## Pca2_1 HfO2 (101) slab in vacuum (8 cation layers), polar axis along c, 1×2 cell, F⁻ adsorption on the positive face and F-for-O substitution on the negative face, 1 of each per 73 Å² cell
r2SCAN+rVV10 results
remark: not checked against measurements; the k-mesh can miss a band edge
electron affinity from the bulk CBM at the positive polar surface: 1.52 eV
χ (bulk CBM, P⁻ surface): 3.00 eV